Within PBEsol, the band of the C-H stretch of CH2 bonded to C and N (the lower in wavenumber of 2 such; one mode per cell) at the reacting site before the step O-Hf(NEtMe)(OH)2* + H2O → O-Hf(OH)3* + HNEtMe (earlier: Hf(NEtMe)4 binds at O-H and loses NEtMe as HNEtMe, then H2O replaces the grafted group's NEtMe with OH, releasing HNEtMe (twice)) on α-cristobalite SiO2(101) with 4.9 single silanols per nm² (1.6 nm² cell) is found to have a mean length of the stretching bonds of 1.113 Å.